Calculated properties

[mBEEF] Hg2SeTe [Pmn21], (100) surface, 4.5 Å film: surface energy γ = 0.07 J/m2
[AM05] CoGa₂Al₆ [#157], neutral Ga vacancy defect (Vac_Ga), 54 atoms per supercell, pure elements as reference (remark: doubtful: it includes the strain energy of another functional's geometry): formation energy E_f = 1.67 eV
[MACE-MPA-0 (machine-learned potential)] NbTa₆W₂ [#71]: volume per atom = 17.7 Å3/atom
[vdW-DF2] LaAuZnAs₂ [#156]: mean density of states in a window of roughly ±0.2 eV centred on E_F = 0.062 states/eV per atom
[PET-OMAD-S (machine-learned potential)] Rh₂In₃ [#164]: Voigt–Reuss–Hill shear modulus = 46.83 GPa, Hill-averaged Young's modulus = 124.7 GPa, elastic stiffness c11 = 184.2 GPa, elastic stiffness c12 = 97.47 GPa, elastic stiffness c13 = 80.01 GPa, elastic stiffness c33 = 229.1 GPa
[PBEsol] ordered Mg₀.₅Zn₀.₅Se₀.₇₅Te₀.₂₅ [#8], (010) facet, 10.4 Å thick film: CBM depth below vacuum = 3.66 eV
[HSE06] CrFe4Ir [F-43m], Pt substituting for Ir, 1 in 4: mean density of states in a window of roughly ±0.4 eV centred on E_F = 0.465 states/eV per atom, spin polarization P close to the Fermi level = -14.82 %, total magnetic moment per cell = 64.64 μ_B, maximum spin magnetic moment on a single atom = 3.626 μ_B
[DD-r2SCANH] ordered Ga₀.₆₂₅Al₀.₃₇₅P₀.₃₇₅As₀.₆₂₅ [#156]: computed largest spacing between adjacent energy levels near the Fermi level = 1.868 eV, computed HOMO-LUMO gap = 1.868 eV
[MS-B86bl] Cu8Sn [I4/mmm] (remark: doubtful): mean density of states in a window of roughly ±0.2 eV centred on E_F = 0.274 states/eV per atom
[rev-vdW-DF2] WRh₃ [#59], (001) facet, 14.2 Å thick film: computed VBM–CBM gap = 0.00 eV
[PBEsol] ordered Rb₂K₀.₅Na₀.₅Sb [#187], Sn on the Sb site (Sn_Sb) (next to 3 K and 8 Rb), 1/8 substitution: ΔE_sub = 1.53 eV
[HSE06] Mg₃Sc₂SiO₈ [#8], Bi on the Mg site (Bi_Mg) (site 1 of 3), 1/6 substitution: lattice parameter a = 16.85 angstrom, cell parameter along the b axis = 3.439 angstrom, lattice parameter c = 5.765 angstrom, average nearest-neighbor distance at the 4-coordinate dopant site = 2.360 angstrom, per-atom volume change ΔV/V_0 = 8.543 %